Computed values

DFT-HSE06 predicts that Pr3HoO6 (R-3) (remark: 4f levels left out) has a calculated band-gap energy of 5.42 eV. r2SCAN+rVV10 predicts that AgIn3Sb2Te2 (P-4m2) has a calculated band-gap energy of 0.07 eV. DFT-HSE06 gives orthorhombic Co1 Dy3 O6 (Cmc2₁) (remark: 4f levels left out) a calculated band-gap energy of 3.26 eV. DFT-HSE06 gives orthorhombic Cu2 Mg1 S1 Se3 Si1 (Pmn2₁) a calculated band-gap energy of 2.46 eV. DFT-HSE06 predicts that perovskite SrTaO₂N has a calculated band-gap energy of 2.02 eV. As measured, it has an optical gap of 2.1 eV (powder, diffuse reflectance onset). HSE06 with spin-orbit coupling predicts that tetragonal Cl4 Rb2 Te1 (I4/mmm) has a calculated band-gap energy of 3.09 eV. DFT-r2SCAN predicts that In2Ti2O7 (C2/m) has a calculated band-gap energy of 3.80 eV. DFT-HSE06 predicts that orthorhombic La2 O5 Zr1 (Pnma) has a calculated band-gap energy of 5.26 eV.